- hydroxylated (101) face of α-cristobalite SiO2 with 4.9 OH nm⁻² present as single silanols, band of the twist of CH2 bonded to C and N (mixed with the twist of CH2 bonded to two C; the lower in wavenumber of 2 such; one mode per cell) at the reacting site after the step O-H* + SiMe3(NC4H8) → O-SiMe2(NC4H8)* + CH4, slab model with a cell area of 1.6 nm²: r2SCAN+rVV10 (remark: the product may have lower forms) participation of the named motion in the band 63 %